DFT results

1. monoclinic Ba2 C3 Cd1 N6 in C2/m: LDA (remark: doubtful: it includes the strain energy of another functional's geometry) ΔH$_{mix}$ relative to CdCN$_{2}$ (R$\bar{3}$m) and BaCN$_{2}$ (R$\bar{3}$m) 22.12 meV/atom